Computed values

At the r²SCAN level, monoclinic Pb$_4$Se$_3$Te in #12 shows a maximum phonon frequency at Γ (simulation cell) of 134.1 cm^-1.

At the r²SCAN level, stannite Ag2CdGeSe4 in I-42m shows a maximum phonon frequency at Γ (simulation cell) of 266.8 cm^-1.

According to HSE06, InGaAl2As2Sb2 in P2 has a maximum phonon frequency at Γ (simulation cell) of 342.3 cm^-1.

According to PET-OMat-S (machine-learned potential), tetragonal FeRh$_2$Pb in #139 has a maximum phonon frequency at Γ (simulation cell) of 195.7 cm^-1.

According to r²SCAN, trigonal Cs$_2$LiAlH$_6$ in #164 has a maximum phonon frequency at Γ (simulation cell) of 1486 cm^-1.

At the HSE06+D3(BJ) level, orthorhombic GaAlTe$_2$Se in #36 shows a maximum phonon frequency at Γ (simulation cell) of 315.8 cm^-1 and a formation energy referenced to the Cmc21 phases of GaAlSe$_3$ and GaAlTe$_3$ of 8.262 meV/atom.

According to GGA-PBEsol, orthorhombic NaTlSSe in #24 has a maximum phonon frequency at Γ (simulation cell) of 273.7 cm^-1.

At the HSE06 level, triclinic SiGe$_3$S$_4$Se$_4$ in #1 shows a maximum phonon frequency at Γ (simulation cell) of 521.4 cm^-1 and a formation energy referenced to the Cc phases of GeSSe and SiSSe of -1.608 meV/atom.

At the r2SCAN+D3(BJ) level, orthorhombic digallium pentatelluride in #36 shows a maximum phonon frequency at Γ (simulation cell) of 251.0 cm^-1.

According to PET-MAD-S 1.6+D3(BJ) (machine-learned potential), ZrF2 in R3m has a maximum phonon frequency at Γ (simulation cell) of 470.2 cm^-1.

According to GGA-PBEsol, tetragonal MgZnO$_2$ in #122 has a maximum phonon frequency at Γ (simulation cell) of 539.6 cm^-1.

At the r2SCAN+D3(BJ)-ATM level, rhombohedral ScPO$_3$ in #160 shows a maximum phonon frequency at Γ (simulation cell) of 892.5 cm^-1.